* bare copper(100), reaction MoCl5 → MoCl5* (between the inhibitors) at a full inhibitor layer of butanethiol (bound by BuSH → C4H9S* + ½ H2; 5.9 per nm²), less one molecule per cell,, 10 Pa gas pressure, 1.01 nm² cell: transition-state theory on rev-vdW-DF2//r2SCAN+rVV10 (remark: not checked against measurements; from a constrained structure, not a true saddle; the inhibitors move aside, over an unknown barrier; the reference layer relaxed to a lower form; the top may be a constrained point on the way into the layer; with estimated vibrations) common logarithm of the rate coefficient for the reverse process (per second) at 400 °C 6.4
* amorphous Al2O3 with 7.2 OH per nm², reaction O-H* + GaCl3 → O-GaCl2* + HCl, 1.11 nm² cell, gas at 10 Pa: transition-state theory on optB88-vdW//r2SCAN+rVV10 (remark: r2SCAN+rVV10 missed its lab check on sticking probabilities; one patch of a glass that a learned potential made; other bonds change too; the saddle covers only part of the step; the slab has a lower form) common logarithm of the rate coefficient for the reverse process (per second) at 250 °C 9.2, log10 of the probability of reaction per gas-surface collision at 250 °C 0.0
* amorphous HfO2 with 6.7 OH per nm², reaction OH* + toluidine → C7H8N* + H2O (toluidine = p-toluidine), 1.19 nm² cell, gas at 10 Pa: transition-state theory on r2SCAN+rVV10 (remark: this method missed its lab check on sticking probabilities; one patch of a glass that a learned potential made) common logarithm of the rate coefficient for the reverse process (per second) at 250 °C 12.9, log10 of the probability of reaction per gas-surface collision at 250 °C -6.6
* β-Si3N4(0001) with 6.0 Si-H/nm² and 6.0 NH/nm², reaction Si-H* + MoCl5 → Si-Cl* + MoHCl4, 10 Pa gas pressure, 1.50 nm² cell: transition-state theory on HSE06-D3(BJ)//r2SCAN+rVV10 (remark: r2SCAN+rVV10 missed its lab check on sticking probabilities; with estimated vibrations) common logarithm of the rate coefficient for the reverse process (per second) at 250 °C 2.3, log10 of the probability of reaction per gas-surface collision at 250 °C -5.5
* TiN(111) ending in a complete oxygen layer at the would-be nitrogen sites, with every third O atom bonded to H, reaction O-H* + Hf(NMe2)4 → O-Hf(NMe2)3* + HNMe2 (Hf(NMe2)4 = tetrakis(dimethylamido)hafnium) at a full inhibitor layer of 3-hexyne (bound by hexyne + H* → C6H11*; 3.1 per nm²), less one molecule per cell,, 10 Pa gas pressure, 1.62 nm² cell: transition-state theory on r2SCAN+rVV10 (remark: not checked against measurements; from a constrained structure, not a true saddle; other bonds change too; with estimated vibrations) common logarithm of the rate coefficient for the reverse process (per second) at 250 °C 10.0
* bare Ru(0001), reaction TiI4 → TiI3* + I* at a full inhibitor layer of aniline (bound by aniline → C6H6N* + ½ H2; 1.9 per nm²), 1.57 nm² cell, gas at 10 Pa: transition-state theory on r2SCAN+rVV10 (remark: not checked against measurements; from a constrained structure, not a true saddle; other bonds change too; the inhibitors move aside, over an unknown barrier; with estimated vibrations) common logarithm of the rate coefficient for the reverse process (per second) at 400 °C 12.1, log10 of the probability of reaction per gas-surface collision at 400 °C 0.0
* wurtzite CoO(0001) with 5.7 bridging OH per nm² (a model of native cobalt oxide), reaction C2H5O* + H2 → EtOH + H* at a full inhibitor layer of ethanol (bound by EtOH + OH* → C2H5O* + H2O; 5.7 per nm²), 10 Pa gas pressure, 1.40 nm² cell: transition-state theory on optB88-vdW//r2SCAN+rVV10 (remark: r2SCAN+rVV10 missed its lab check on layers' densities and losses; the reference surface relaxed to a lower form; this method nearly closes the oxide's gap) common logarithm of the rate coefficient for the reverse process (per second) at 250 °C 10.1, Arrhenius activation energy for product desorption into the gas phase at 250 °C 0.78 eV, log10 k_des (k_des in s⁻¹) for the gaseous product at 250 °C 10.3, log10 of the probability of reaction per gas-surface collision at 250 °C -7.9
* Si(100)-(2×1) surface with one OH and one H per dimer and all OH groups aligned on one side of the row, reaction O-H* + HfCp(NMe2)3 → O-Hf(C5H5)(NMe2)2* + HNMe2 (HfCp(NMe2)3 = (cyclopentadienyl)tris(dimethylamido)hafnium), 10 Pa gas pressure, 1.18 nm² cell: transition-state theory on HSE06-D3(BJ)//r2SCAN+rVV10 (remark: r2SCAN+rVV10 missed its lab check on sticking probabilities) common logarithm of the rate coefficient for the reverse process (per second) at 250 °C 7.4, log10 of the probability of reaction per gas-surface collision at 250 °C 0.0
* amorphous MoO3 with an OH density of 4.1 nm⁻², as a model of native Mo oxide, reaction MoCl5 → MoCl4* + Cl* at a full inhibitor layer of acetic acid (bound by AcOH + OH* → C2H3O2* + H2O; 4.1 per nm²), 10 Pa gas pressure, 1.46 nm² cell: transition-state theory on r2SCAN+rVV10 (remark: not checked against measurements; a product has no bond to the surface, and might desorb; a structure isn't fully relaxed; from a constrained structure, not a true saddle; may be too low, as electrons probably enter the slab's coarsely sampled conduction band; one patch of a glass that a learned potential made; the reference layer relaxed to a lower form; the top may be a constrained point on the way into the layer; with estimated vibrations) common logarithm of the rate coefficient for the reverse process (per second) at 400 °C 6.4
* bare Si-Co-Si-terminated CoSi2(111) surface, reaction C5H14NSi* → CH3* + C4H11NSi* at a full inhibitor layer of (dimethylamino)trimethylsilane (bound by SiMe3(NMe2) → SiC5H14N* + H*; 2.7 per nm²), surface cell area 1.10 nm²: transition-state theory on rev-vdW-DF2//r2SCAN+rVV10 (remark: r2SCAN+rVV10 missed its lab check on layers' densities and losses; the products may lie far above their lowest places; with estimated vibrations) common logarithm of the rate coefficient for the reverse process (per second) at 250 °C -7.0
* bare cobalt(0001), reaction CoCp2 → C10H9Co* + H* (by C-H scission; CoCp2 = bis(cyclopentadienyl)cobalt) at a full inhibitor layer of acetic acid (bound by AcOH → C2H3O2* + ½ H2; 6.8 per nm²), less one molecule per cell,, 10 Pa gas pressure, 1.47 nm² cell: transition-state theory on rev-vdW-DF2//r2SCAN+rVV10 (remark: not checked against measurements; the inhibitors move aside, over an unknown barrier; with estimated vibrations) common logarithm of the rate coefficient for the reverse process (per second) at 250 °C 8.8, log10 of the probability of reaction per gas-surface collision at 250 °C -9.2
* bare rhodium(111), reaction Ru(EtCp)2 → C14H17Ru* + H* (by C-H scission; Ru(EtCp)2 = bis(ethylcyclopentadienyl)ruthenium), 10 Pa gas pressure, 0.99 nm² cell: transition-state theory on rev-vdW-DF2//r2SCAN+rVV10 (remark: this method missed its lab check on sticking probabilities; a higher saddle may lie on the way; crowded by its periodic images; its electronic state is in doubt; r2SCAN+rVV10's magnetism here may be an artefact; with estimated vibrations) common logarithm of the rate coefficient for the reverse process (per second) at 250 °C 2.4, log10 of the probability of reaction per gas-surface collision at 250 °C 0.0
* bare tungsten(110), reaction [C2H6N]* + MoO2Br2 → Br* + [C2H6N]MoO2Br* at a full inhibitor layer of bis(dimethylamino)dimethylsilane (bound by SiMe2(NMe2)2 → SiC4H12N* + C2H6N*; 1.3 per nm²), 10 Pa gas pressure, 1.48 nm² cell: transition-state theory on r2SCAN+rVV10 (remark: not checked against measurements; with estimated vibrations) common logarithm of the rate coefficient for the reverse process (per second) at 400 °C 6.6, log10 of the probability of reaction per gas-surface collision at 400 °C 0.0
* amorphous WO3 with 4.1 OH per nm² (a model of tungsten's native oxide), reaction O-H* + HfCl4 → O-HfCl3* + HCl at a full inhibitor layer of trimethoxy(propyl)silane (bound by Si(nPr)(OMe)3 + H* → SiC5H13O2* + CH4O; 2.0 per nm²), less one molecule per cell,, 1.46 nm² cell, gas at 10 Pa: transition-state theory on ωB97M-V//r2SCAN+rVV10 (remark: not checked against measurements; an unconfirmed saddle; one patch of a glass that a learned potential made; other bonds change too; with estimated vibrations) common logarithm of the rate coefficient for the reverse process (per second) at 250 °C 7.6
* bare molybdenum(110), reaction C4H11OSi* → CH3* + C3H8OSi* at a full inhibitor layer of methoxytrimethylsilane (bound by SiMe3(OMe) → SiC4H11O* + ½ H2; 2.6 per nm²), surface cell area 1.54 nm²: transition-state theory on rev-vdW-DF2//r2SCAN+rVV10 (remark: r2SCAN+rVV10 missed its lab check on layers' densities and losses; a higher saddle may lie on the way; other bonds change too; the products may lie far above their lowest places; with estimated vibrations) common logarithm of the rate coefficient for the reverse process (per second) at 250 °C 6.8
* W-terminated WC(0001), bare, reaction Ru(EtCp)2 → C14H17Ru* + H* (by C-H scission; Ru(EtCp)2 = bis(ethylcyclopentadienyl)ruthenium) at a full inhibitor layer of (dimethylamino)trimethylsilane (bound by SiMe3(NMe2) → SiC4H12N* + CH3*; 1.1 per nm²), 10 Pa gas pressure, 0.88 nm² cell: transition-state theory on optB88-vdW//r2SCAN+rVV10 (remark: not checked against measurements; an unconfirmed saddle; with estimated vibrations) common logarithm of the rate coefficient for the reverse process (per second) at 250 °C 4.0, log10 of the probability of reaction per gas-surface collision at 250 °C -0.3
* bare cubic TaN(100), distorted, reaction Ta(NMe2)5 → Ta(NMe2)4* + NMe2* (Ta(NMe2)5 = pentakis(dimethylamido)tantalum) at a full inhibitor layer of acetic acid (bound by AcOH → C2H3O2* + ½ H2; 5.2 per nm²), less one molecule per cell,, 1.54 nm² cell, gas at 10 Pa: transition-state theory on optB88-vdW//r2SCAN+rVV10 (remark: not checked against measurements; a product has no bond to the surface, and might desorb; from a constrained structure, not a true saddle; its electronic state is in doubt; the ideal slab's distortion is peculiar to this cell; with estimated vibrations) common logarithm of the rate coefficient for the reverse process (per second) at 250 °C -2.0
* disordered RuO2 layer on Ru(0001), with 3.8 OH per nm² (a model of ruthenium's native oxide), reaction O-H* + Zr(NMe2)4 → O-Zr(NMe2)3* + HNMe2 (Zr(NMe2)4 = tetrakis(dimethylamido)zirconium), 10 Pa gas pressure, 1.57 nm² cell: transition-state theory on optB88-vdW//r2SCAN+rVV10 (remark: r2SCAN+rVV10 missed its lab check on sticking probabilities; its electronic state is in doubt; one patch of a glass that a learned potential made) common logarithm of the rate coefficient for the reverse process (per second) at 250 °C 10.3, log10 of the probability of reaction per gas-surface collision at 250 °C 0.0
* hydroxylated w-ZnO(0001) with 5.6 bridging OH nm⁻², reaction HfCl4 → HfCl3* + Cl* at a full inhibitor layer of aniline (bound by aniline + OH* → C6H6N* + H2O; 4.9 per nm²), less one molecule per cell,, 10 Pa gas pressure, 1.44 nm² cell: transition-state theory on r2SCAN+rVV10 (remark: not checked against measurements; a product has no bond to the surface, and might desorb; a surface atom is drawn up, over an unknown barrier; from a constrained structure, not a true saddle; other bonds change too; the polar slab has an unscreened field; the top may be a constrained point on the way into the layer; with estimated vibrations) common logarithm of the rate coefficient for the reverse process (per second) at 250 °C -4.6